First-principles data

## ZnAg2SiSSe3 (Cm), ε_biax = -1.6% in the (100) plane
r2SCAN results
theoretical lowest direct band-gap energy E_dir: 1.171 eV